Calculated properties

PbV2O6 in No. 12, sheet, 2 layers
functional: LDA
electron affinity χ: 5.9 eV

wurtzite GaAs in P63mc, (10-10) surface, 6.9 Å film
functional: LDA
electron affinity χ: 4.0 eV
measured: GaAs (F-43m): electron affinity 4.07 eV (300 K)

InAs, (110) film, about 9 Å thick
functional: MS2
electron affinity χ: 4.0 eV

BiSbTe3, sheet
functional: vdW-DF2
electron affinity χ: 4.5 eV

GaN, (10-10) film, about 11 Å thick, with In for the outermost Ga
functional: PBE
electron affinity χ: 4.4 eV

Sn3Ge (11-20) in No. 156, 9.1 Å film, hydrogen-capped
functional: r2SCAN
electron affinity χ: 3.8 eV

periclase (MgO), (110)-oriented surface, 4.5 Å film
functional: r2SCAN
electron affinity χ: 2.8 eV
measured: MgO (Fm-3m): electron affinity 0.85 eV

GaAlO3, (100) film, about 12 Å thick (on the ordered crystal's own axes), with In for the outermost Al
functional: PBEsol
electron affinity χ: 4.3 eV

SnPtSe4 in No. 10, sheet, 1 layer
functional: LDA
electron affinity χ: 4.8 eV

TaVO5 in P21/m, (010) surface, 5.6 Å film
functional: HSE06
electron affinity χ: 4.5 eV

MgSiN2 in P3m1, (11-20) surface, 6.2 Å film
functional: r2SCAN
electron affinity χ: 2.9 eV

rhombohedral GeTe (11-20), 8.3 Å film
functional: PBEsol
electron affinity χ: 4.1 eV
measured: GeTe (R3m): electron affinity 4.2 eV (2e+20 carriers per cm³, from Al-Al2O3-GeTe junction, tunnelling)

SnSSe in No. 156, sheet, 3 layers
functional: RPBE+D3
remark: doubtful
electron affinity χ: 4.8 eV

AgAsO2 (001) in No. 5, 18.9 Å film
functional: r2SCAN
electron affinity χ: 2.7 eV

TiS3 in P21/m, sheet, 2 layers
functional: rev-vdW-DF2
electron affinity χ: 5.3 eV

CdGa4As4Se (11-20) in No. 160, 8.2 Å film
functional: PBE
electron affinity χ: 4.0 eV

SnGeS2 in Cm, (010) surface, 5.9 Å film
functional: LDA
electron affinity χ: 4.0 eV

GaAl2Sb3 (11-20) in No. 156, 10.9 Å film
functional: PBE
electron affinity χ: 4.2 eV

TiGe2O6 in C2, (001) surface, 17.6 Å film
functional: PBE
electron affinity χ: 4.2 eV

ZnS (001) in No. 136, 11.4 Å film
functional: PBE
electron affinity χ: 3.6 eV
measured: ZnS (zincblende, F-43m): electron affinity 3.9 eV

zinc-blende SiGe in F-43m, (110) surface, 3.9 Å film, hydrogen-capped
functional: PBEsol
electron affinity χ: 2.9 eV

α-LiAlO2 (11-20) in No. 166, 8.4 Å film
functional: PBEsol
electron affinity χ: 2.3 eV

1T-HfS2 in P-3m1, sheet, 1 layer
functional: optB88-vdW
electron affinity χ: 5.3 eV

Li2ZrN2 (10-11) in No. 164, 5.0 Å film
functional: HSE06@PBE
electron affinity χ: 1.1 eV